DFT results

According to r2SCAN+rVV10, Sr3TaAs3O [Pnma] has an electron occupation of the 5d subshell per tantalum atom of 3.5, a barycentre of the filled part of the Ta 5d band referenced to the valence band edge Ev of -2.72 eV, an electron occupation of the 4s subshell per arsenic atom of 1.7, a barycentre of the filled part of the As 4s band referenced to the valence band edge Ev of -9.56 eV, an electron occupation of the 4p subshell per arsenic atom of 4.5 and a barycentre of the filled part of the As 4p band referenced to the valence band edge Ev of -1.39 eV. According to r2SCAN+rVV10, ordered Cs0.5Rb1.5InI3 [C2/m] has an electron occupation of the 5p subshell per indium atom of 0.9, an electron occupation of the 5p subshell per iodine atom of 5.6 and a barycentre of the filled part of the I 5p band referenced to the valence band edge Ev of -1.43 eV. According to r2SCAN, ScAuIn [P-62c] has an electron occupation of the 5p subshell per indium atom of 2.6 and an indium 5p band centre (filled states only, Fermi level at zero) of -3.00 eV. According to r2SCAN, La2Co2In2C [C2/m] has an electron occupation of the 5s subshell per indium atom of 1.2, an indium 5s band centre (filled states only, Fermi level at zero) of -5.57 eV, an electron occupation of the 5p subshell per indium atom of 2.2, an indium 5p band centre (filled states only, Fermi level at zero) of -2.02 eV, an electron occupation of the 2p subshell per carbon atom of 3.1 and a carbon 2p band centre (filled states only, Fermi level at zero) of -3.80 eV. At the r2SCAN level, LaCo2Ga3 [Cmcm] shows an electron occupation of the 5d subshell per lanthanum atom of 2.2, a lanthanum 5d band centre (filled states only, Fermi level at zero) of -2.55 eV, an electron occupation of the 4f subshell per lanthanum atom of 0.2, a lanthanum 4f band centre (filled states only, Fermi level at zero) of -1.72 eV, an electron occupation of the 3d subshell per cobalt atom of 7.8 and a cobalt 3d band centre (filled states only, Fermi level at zero) of -2.38 eV. According to r2SCAN+rVV10, Cs3Bi2P3S12 [P2_1/c] has an electron occupation of the 5p subshell per cesium atom of 6.0, a barycentre of the filled part of the Cs 5p band referenced to the valence band edge Ev of -7.55 eV, an electron occupation of the 6s subshell per bismuth atom of 2.0, a barycentre of the filled part of the Bi 6s band referenced to the valence band edge Ev of -9.88 eV, an electron occupation of the 6p subshell per bismuth atom of 2.1 and an electron occupation of the 3p subshell per phosphorus atom of 2.8. At the r2SCAN level, La3Ir2Ge7 [Cmmm] shows an electron occupation of the 5d subshell per lanthanum atom of 2.2, a lanthanum 5d band centre (filled states only, Fermi level at zero) of -2.89 eV, an electron occupation of the 4f subshell per lanthanum atom of 0.2, a lanthanum 4f band centre (filled states only, Fermi level at zero) of -1.65 eV, an electron occupation of the 5d subshell per iridium atom of 8.0 and an iridium 5d band centre (filled states only, Fermi level at zero) of -3.26 eV. At the r2SCAN level, Y4BiSeS2 [P2/m] shows an electron occupation of the 4d subshell per yttrium atom of 2.1, an electron occupation of the 6s subshell per bismuth atom of 1.5, a bismuth 6s band centre (filled states only, Fermi level at zero) of -11.43 eV, an electron occupation of the 6p subshell per bismuth atom of 3.9, a bismuth 6p band centre (filled states only, Fermi level at zero) of -2.71 eV and an electron occupation of the 4p subshell per selenium atom of 4.7.